Simulation summary

| Formula | Space group | System | measured | Functional | Remark | Result |
|---|---|---|---|---|---|---|
| RbCdSb | P4/nmm | -1.2% biaxial strain in the (001) plane | - | PET-OMAD-S+D3(BJ) (machine-learned potential) | - | volume 30.2 Å^3/atom |
| tetragonal Ni4Fe3Mn3 | P4/mmm, No. 123 | +3.6% uniaxial strain along [110] | - | DFT (PBEsol) | doubtful | volume 10.7 Å^3/atom |
| tetragonal SiSe2 | P42/mnm, No. 136 | - | SiSe2 (phase not stated): band gap 2.4 eV | SCAN | doubtful: so small a gap may close between the k-points | calculated E_gap 0.07 eV |
| CsW3O9 | P6/mmm | - | - | DFT (PBEsol) | - | average DOS within approximately ±0.4 eV of the Fermi level 0.121 states/eV per atom |